DFT results

r2SCAN+U run on NASICON-type MnTi₄(PO₄)₆ finished: volume dependence of the magnetic moment, ∂ln m/∂ln V = 0.00, bulk modulus under hydrostatic loading = 113 GPa
r2SCAN meta-GGA run on MnRu6Si5 (Cmmm) finished: volume dependence of the magnetic moment, ∂ln m/∂ln V = 0.64, bulk modulus under hydrostatic loading = 268 GPa
r2SCAN meta-GGA run on Ti8MnGe2 (Immm) finished: volume dependence of the magnetic moment, ∂ln m/∂ln V = 3.95, bulk modulus under hydrostatic loading = 122 GPa
r2SCAN meta-GGA run on ordered Y₃Mg₀.₅Zn₀.₅ (I4/mmm) finished: volume dependence of the magnetic moment, ∂ln m/∂ln V = 0.29, bulk modulus under hydrostatic loading = 43.6 GPa